Formula, System, Method, Remark, Result
P-4m2 Si3Ge with 7.5×10²⁰ In atoms/cm³ occupying 2.08% of the Si positions, "ordered alloy, periodic array of neutral dopants, site beside 2 Si and 2 Ge, at the undoped r2SCAN lattice, site symmetry mm2, no spin-orbit coupling", HSE06 on r2SCAN geometries, "this method missed its lab check; another form is close in energy, and other methods may prefer it", optical effective mass along c of the undoped host in the rigid-band approximation at the same hole concentration 0.347 m₀; rigid-band basal-plane (⊥ c) hole optical mass of the dopant-free host at the same carrier concentration 0.349 m₀
"GaN (hexagonal, P63mc) with 2.78% Be occupancy on the Ga site (1.2×10²¹ cm⁻³)", "periodically repeated neutral dopants, lattice constants fixed at the undoped r2SCAN values, no SOC", LAK on r2SCAN geometries, the same calculation in HSE06 missed its lab check, optical effective mass along c of the undoped host in the rigid-band approximation at the same hole concentration 1.47 m₀; rigid-band basal-plane (⊥ c) hole optical mass of the dopant-free host at the same carrier concentration 1.45 m₀
"ZnO (hexagonal, P63mc) with 6.25% Sc occupancy on the Zn site (2.6×10²¹ cm⁻³)", "periodically repeated neutral dopants, lattice constants fixed at the undoped r2SCAN values, no SOC", LAK on r2SCAN geometries, the same calculation in HSE06 missed its lab check, Drude effective mass in the c direction of the dopant-free host with the same number of electrons in rigid bands 0.567 m₀; optical mass tensor component normal to c for undoped host bands rigidly filled to the same electron density 0.586 m₀
P-4m2 Si3Ge with 3.8×10²⁰ Sb atoms/cm³ occupying 3.12% of the Ge positions, "neutral dopants arranged periodically in an ordered alloy, fixed undoped r2SCAN cell, without spin-orbit interaction", HSE06 on r2SCAN geometries, this method missed its lab check, Drude effective mass in the c direction of the dopant-free host with the same number of electrons in rigid bands 0.350 m₀; optical mass tensor component normal to c for undoped host bands rigidly filled to the same electron density 0.470 m₀
"GaN (hexagonal, P63mc) with 6.25% Si occupancy on the Ga site (2.7×10²¹ cm⁻³)", "periodically repeated neutral dopants, lattice constants fixed at the undoped r2SCAN values, no SOC", TASK on r2SCAN geometries, the same calculation in HSE06 missed its lab check, Drude effective mass in the c direction of the dopant-free host with the same number of electrons in rigid bands 0.557 m₀; optical mass tensor component normal to c for undoped host bands rigidly filled to the same electron density 0.629 m₀
Si3Ge (P-4m2) with As on 2.08% of the Si sites (7.5×10²⁰ cm⁻³), "ordered alloy, periodic array of neutral dopants, site beside 2 Si and 2 Ge, at the undoped r2SCAN lattice, site symmetry mm2, no spin-orbit coupling", LAK on r2SCAN geometries, "the same calculation in HSE06 missed its lab check; another form is close in energy, and other methods may prefer it", Drude effective mass in the c direction of the dopant-free host with the same number of electrons in rigid bands 0.439 m₀; optical mass tensor component normal to c for undoped host bands rigidly filled to the same electron density 0.465 m₀
2H-phase WSe2 (P63/mmc) with 3.12% V-for-W substitution (dopant concentration 5.0×10²⁰ cm⁻³), "layered bulk, neutral dopants in a periodic supercell, undoped r2SCAN+rVV10 lattice parameters, without SOC", TASK on r2SCAN+rVV10 geometries, the same calculation in HSE06 missed its lab check, optical effective mass along c of the undoped host in the rigid-band approximation at the same hole concentration 1.17 m₀; rigid-band basal-plane (⊥ c) hole optical mass of the dopant-free host at the same carrier concentration 0.732 m₀
R3m-phase InGaZnO4 doped on the Zn site at Hf/(Hf + Zn) = 11.1 at.% (1.4×10²¹ Hf atoms/cm³), "Ga/Zn layer-ordered crystal, periodic neutral dopants, pristine r2SCAN cell, no SOC", HSE06 on r2SCAN geometries, this method missed its lab check, Drude effective mass in the c direction of the dopant-free host with the same number of electrons in rigid bands 1.05 m₀; optical mass tensor component normal to c for undoped host bands rigidly filled to the same electron density 0.514 m₀
ZnO:Hf (P6₃mc) with [Hf] = 8.8×10²⁰ cm⁻³ (2.08% of Zn sites), "periodically repeated neutral dopants, lattice constants fixed at the undoped r2SCAN values, no SOC", HSE06 on r2SCAN geometries, this method missed its lab check, Drude effective mass in the c direction of the dopant-free host with the same number of electrons in rigid bands 0.482 m₀; optical mass tensor component normal to c for undoped host bands rigidly filled to the same electron density 0.501 m₀
4H-SiC (P63mc) with Ga on 1.56% of the Si sites (7.6×10²⁰ cm⁻³), "periodic array of neutral dopants, site beside 4 C (hexagonal), at the undoped r2SCAN lattice, site symmetry 3m, no spin-orbit coupling", TASK on r2SCAN geometries, "the same calculation in HSE06 missed its lab check; another form is close in energy, and other methods may prefer it", optical effective mass along c of the undoped host in the rigid-band approximation at the same hole concentration 0.990 m₀; rigid-band basal-plane (⊥ c) hole optical mass of the dopant-free host at the same carrier concentration 1.08 m₀
"As-doped 4H-SiC (P6₃mc, 1.3×10²¹ cm⁻³, 2.78% of Si sites substituted)", "neutral impurity under periodic boundary conditions, cubic-like (k) site surrounded by 4 C, site-symmetry group 3m, cell held at the undoped r2SCAN lattice, without spin-orbit coupling", r2SCAN meta-GGA, "the same calculation in HSE06 missed its lab check; another form is close in energy, and other methods may prefer it", Drude effective mass in the c direction of the dopant-free host with the same number of electrons in rigid bands 0.694 m₀; optical mass tensor component normal to c for undoped host bands rigidly filled to the same electron density 0.376 m₀
P-4m2 Si3Ge with 2.5×10²⁰ B atoms/cm³ occupying 0.694% of the Si positions, "ordered alloy, periodic array of neutral dopants, site beside 4 Si, at the undoped r2SCAN lattice, site symmetry -42m, no spin-orbit coupling", r2SCAN meta-GGA, "the same calculation in HSE06 missed its lab check; another form is close in energy, and other methods may prefer it", optical effective mass along c of the undoped host in the rigid-band approximation at the same hole concentration 0.314 m₀; rigid-band basal-plane (⊥ c) hole optical mass of the dopant-free host at the same carrier concentration 0.319 m₀
InGaZnO4 (R3m) with Ti on 25% of the Zn sites (3.1×10²¹ cm⁻³), "crystal with Ga and Zn in separate layers, periodic array of neutral dopants, at the undoped r2SCAN lattice, no spin-orbit coupling", HSE06 on r2SCAN geometries, "this method missed its lab check; dopant states pin the Fermi level, so the carrier count is an estimate", Drude effective mass in the c direction of the dopant-free host with the same number of electrons in rigid bands 1.05 m₀; optical mass tensor component normal to c for undoped host bands rigidly filled to the same electron density 0.510 m₀
R3m-phase InGaZnO4 doped on the Ga site at Ce/(Ce + Ga) = 25 at.% (3.1×10²¹ Ce atoms/cm³), "Ga/Zn layer-ordered crystal, periodic neutral dopants, pristine r2SCAN cell, no SOC", LAK on r2SCAN geometries, "the same calculation in HSE06 missed its lab check; dopant states pin the Fermi level, so the carrier count is an estimate", Drude effective mass in the c direction of the dopant-free host with the same number of electrons in rigid bands 0.346 m₀; optical mass tensor component normal to c for undoped host bands rigidly filled to the same electron density 0.344 m₀
ZnO (P63mc) with Lu on 6.25% of the Zn sites (2.6×10²¹ cm⁻³), "periodic array of neutral dopants, at the undoped r2SCAN lattice, no spin-orbit coupling", LAK on r2SCAN geometries, the same calculation in HSE06 missed its lab check, Drude effective mass in the c direction of the dopant-free host with the same number of electrons in rigid bands 0.567 m₀; optical mass tensor component normal to c for undoped host bands rigidly filled to the same electron density 0.586 m₀
P-4m2 Si3Ge with 7.5×10²⁰ Bi atoms/cm³ occupying 2.08% of the Si positions, "ordered alloy, periodic array of neutral dopants, site beside 2 Si and 2 Ge, at the undoped r2SCAN lattice, site symmetry mm2, no spin-orbit coupling", TASK on r2SCAN geometries, "the same calculation in HSE06 missed its lab check; another form is close in energy, and other methods may prefer it", Drude effective mass in the c direction of the dopant-free host with the same number of electrons in rigid bands 0.404 m₀; optical mass tensor component normal to c for undoped host bands rigidly filled to the same electron density 0.450 m₀